First-principles data

At the r2SCAN meta-GGA level, Nb14Zr2Ba3K2O23F2 (space group I4/mmm) shows a ρ of 6.27 g cm⁻³, a cohesive energy of 6.58 eV/atom and an electronic density of states at the Fermi level N(E_F) of 0.151 per eV per atom.